DFT results

* ordered Zr₃Mo₀.₅W₁.₅ in Amm2, No. 38: r2SCAN meta-GGA volumetric mass density 10.03 g/cm^3, mean NN distance 2.837 angstrom, unit cell dimension a 4.794 angstrom, unit cell dimension b 4.795 angstrom, unit-cell edge length c 17.21 angstrom, mean nearest-neighbour (NN) distance of tungsten for a coordination number of 8 2.890 angstrom
* CsC in Pnma, No. 62, (010) facet, 7.4 Å film: DFT-LDA (remark: doubtful: it includes the strain energy of another functional's geometry) surface energy γ 0.33 J m-2
* In₅AlP₅As in Cm, No. 8, neutral O at an interstitial site, 36-atom cell: DFT-LDA calculated largest eigenvalue gap in the neighborhood of the Fermi level 0.743 eV, calculated energy separation between the highest filled and lowest empty states 0.743 eV
* spinel magnesium gallium oxide in Fd3̄m, No. 227: GGA-PBEsol formation energy from the elements -2.25 eV per atom
* In₂AsBi in I4̄2d, No. 122, Cd at the In position, 1 in 16: PBE0 (remark: doubtful) net spin magnetic moment per cell 1 Bohr magnetons
* ordered Hf₀.₇₅Zr₀.₂₅Ru in Pmmm, No. 47, neutral Ru vacancy defect (next to 6 Hf and 2 Zr), 32-atom cell, from the pure elements: OFR2 (remark: doubtful: it includes the strain energy of another functional's geometry) E_form 2.35 eV
* Cd2Zn3SeSTe3 in Cm: HSE06 hybrid DFT (remark: doubtful: it includes the strain energy of another functional's geometry) ΔE_mix vs. R3m Cd₂Zn₃S₂Te₃ and R3m Cd₂Zn₃Se₂Te₃ -0.078 meV/atom
* Mo₁₅Co in Pm3̄m, No. 221, neutral Co on the Mo site (site 1 of 4), 32-atom cell: GGA-PBEsol density of states N(E) averaged over approximately E_F ± 0.4 eV 0.857 states/eV per atom, spin polarisation in the vicinity of the Fermi level -8.11 %, net spin magnetic moment per cell 5.03 Bohr magnetons, max. atomic spin moment m_s 1.305 Bohr magnetons
* RhPd, (112̄0)-cut slab, about 10 Å thick, with Au for the outermost Pd: r2SCAN meta-GGA calculated VBM–CBM gap 0.00 eV
* Cd₇STe₆ in R3m, No. 160, Al at the Cd position (site 5 of 7), 1 in 21: GGA-PBEsol ΔE_sub 0.29 eV
* Ni₂Ga₂Al, (112̄0)-cut slab, about 8 Å thick (on the ordered crystal's own axes), with In for the outermost Al: DFT-LDA calculated VBM–CBM gap 0.00 eV
* Y₆FeIn₂ in P6̄2m, No. 189: LDA (VWN) density of states N(E) averaged over approximately E_F ± 0.4 eV 1.376 states/eV per atom, max. atomic spin moment m_s 0.976 Bohr magnetons
* ZrTiO4 in I41md, (110) surface, 4.7 Å film: HSEsol VBM depth below vacuum 8.84 eV
* Fr₂AgF₆ in Fm3̄m, No. 225, neutral Fr vacancy defect, 36-atom cell, from the pure elements: r²SCAN-L (remark: doubtful: it includes the strain energy of another functional's geometry) E_form 5.82 eV
* Y₂Nb₂C₃ in C2/m, No. 12: MACE-MPA-0 (machine-learned potential) Voigt–Reuss–Hill shear modulus 76.63 GPa, Young's modulus (Voigt–Reuss–Hill average) 190.3 GPa, ν (Hill average) 0.242, polycrystalline longitudinal sound velocity 6.117 km s⁻¹, isotropic aggregate V_S 3.570 km s⁻¹, Debye temperature from elastic constants 470.1 K
* AgAu₃Sn in C2/c, No. 15, neutral Ag vacancy defect, 30-atom cell, from the pure elements: SG4 (remark: doubtful: it includes the strain energy of another functional's geometry) E_form 0.58 eV